## YZn11 (space group I41/amd)
DFT-r2SCAN results
colour CIELAB (L*): 86
colour CIELAB (a*): -2
colour CIELAB (b*): -2
colour CIELAB (C*): 3

## orthorhombic TiP₂Se₆ (space group Fdd2, No. 43)
r²SCAN+rVV10 results
calculated band gap: 1.29 eV